Calculations on Pm-3m LaCd(110) on Pm-3m HoMg(110) with r²SCAN+rVV10 yield a work of separation of 2.14 J/m², a shortest distance across of 3.09 Å and a contact potential of -0.61 eV.

Calculations on InVO4(010)/BP(111)B with r²SCAN+rVV10 with HSE06 band edges yield a valence offset (film less substrate) of -2.83 eV and a conduction offset (film less substrate) of -0.14 eV.

With r²SCAN+rVV10 with HSE06 band edges, we obtain for SrS2(112)/hexagonal MoS2(0001) a valence offset (film less substrate) of 0.86 eV and a conduction offset (film less substrate) of 1.79 eV.

Calculations on β-Ga2O3(001) contacted by NbRh with DFT (r2SCAN) yield an interface energy of -0.40 J/m².

Calculations on the OsO2(110) (rutile structure)/TiAl(101) interface with r²SCAN+rVV10 (remark: this method failed its lab check) yield a work of separation of 4.07 J/m², a work of adhesion (at most twice the metal's surface energy) of 4.07 J/m² and a contact angle of 8 degrees.

Calculations on ZrZn on β-Ga2O3(001) with r²SCAN with HSE06 band edges (remark: this method failed its lab check) yield an electron barrier of -0.02 eV and a hole barrier of 4.21 eV.

With HSE06 with spin–orbit coupling, we obtain for Zn0.6875Mg0.3125Se/AlAs on GaAs(110) a hole barrier from the first layer into the second of -0.754 eV, a theoretical first layer's gap of 2.597 eV and a theoretical second layer's gap of 1.969 eV.

With hybrid DFT (HSE06), we obtain for ZnSnSb2(110)/CdZnTe2(112) [zincblende (110)], coincidence cell 2 (remark: not checked against measurements) a valence offset (film less substrate) of 0.77 eV and a conduction offset (film less substrate) of -0.41 eV.